Simulation summary

PET-MAD-S 1.6 (machine-learned potential) run on Ca4SbNbS8 (C2/m, monoclinic) finished: enthalpy of formation = -1.5 eV atom⁻¹
optB88-vdW run on BeAg4O6 (R-3m) finished: enthalpy of formation = -0.6 eV atom⁻¹
DFT-PBEsol run on lead cadmium telluride Pb5CdTe6 (C2/m, monoclinic) finished: enthalpy of formation = -0.3 eV atom⁻¹
PET-OMat-S (machine-learned potential) run on intermetallic SrZrNi10 (P6/mmm, hexagonal) finished: enthalpy of formation = -0.1 eV atom⁻¹
DFT-PBE run on tantalum tungsten selenide TaWSe4, isolated sheet finished: enthalpy of formation = -0.7 eV atom⁻¹
PET-OMAD-S (machine-learned potential) run on Cd4Rh2HgSi (R3m) finished: enthalpy of formation = -0.1 eV atom⁻¹
TPSS run on WC-type VC (remark: doubtful: it includes the strain energy of another functional's geometry) finished: enthalpy of formation = -0.2 eV atom⁻¹; vs observed: VC (Fm-3m): formation enthalpy -101 kJ/mol (298 K)
DFT-PBEsol run on InPOF5 (C2/m, monoclinic) finished: enthalpy of formation = -2.4 eV atom⁻¹
PET-OMAD-S (machine-learned potential) run on AlB5P6 (Pm, monoclinic) (remark: doubtful: it includes the strain energy of another functional's geometry) finished: enthalpy of formation = -0.3 eV atom⁻¹
DFT-PBEsol run on intermetallic PdAl2 (Fm-3m, cubic) finished: enthalpy of formation = -0.6 eV atom⁻¹
DFT-PBE run on zinc aluminum selenide ZnAl2Se4 (Ama2, orthorhombic) finished: enthalpy of formation = -0.8 eV atom⁻¹
DFT-PBE run on Zn3Cd3S5Se (Pmm2, orthorhombic) (remark: doubtful: it includes the strain energy of another functional's geometry) finished: enthalpy of formation = -0.4 eV atom⁻¹
SevenNet-l3i5 (machine-learned potential) run on manganese phosphide Mn2P (P-62m, hexagonal) finished: enthalpy of formation = -0.6 eV atom⁻¹
RPBE run on CaCrO4 (I41/amd) finished: enthalpy of formation = -2.3 eV atom⁻¹; vs observed: formation enthalpy -1379.1 kJ/mol (single crystal, 298 K)
DFT-PBE run on cesium lanthanum oxide CsLaO2 (P6_3/mmc, hexagonal) (remark: doubtful: it includes the strain energy of another functional's geometry) finished: enthalpy of formation = -2.8 eV atom⁻¹
DFT-r2SCAN run on cesium gallium vanadium phosphide Cs4GaVP4 (I222, orthorhombic) (remark: doubtful: it includes the strain energy of another functional's geometry) finished: enthalpy of formation = -0.6 eV atom⁻¹
DFT-PBE run on thiospinel CuIr2S4 (Fd-3m) finished: enthalpy of formation = -0.4 eV atom⁻¹
DFT-r2SCAN run on Ti2MoC2Si (P-6m2, hexagonal) finished: enthalpy of formation = -0.7 eV atom⁻¹
optB86b-vdW run on palladium selenide PdSe (P4_2/m, tetragonal) (remark: doubtful: it includes the strain energy of another functional's geometry) finished: enthalpy of formation = -0.3 eV atom⁻¹
DFT-PBEsol run on W2TeReO12 (Pmmm) finished: enthalpy of formation = -1.7 eV atom⁻¹
PET-OMat-S (machine-learned potential) run on Ge4S2SeTe (Pm, monoclinic) (remark: doubtful: it includes the strain energy of another functional's geometry) finished: enthalpy of formation = -0.2 eV atom⁻¹
RPBE run on HfZr3N4 (P-3m1), P-3m1 order with 25% unlike pairs finished: enthalpy of formation = -1.7 eV atom⁻¹
DFT-PBEsol run on ScGe2SbTe5 (P3m1, trigonal) (remark: doubtful: it includes the strain energy of another functional's geometry) finished: enthalpy of formation = -0.4 eV atom⁻¹
PET-OMat-S (machine-learned potential) run on CuNiSb2 (P-3m1) finished: enthalpy of formation = -0.1 eV atom⁻¹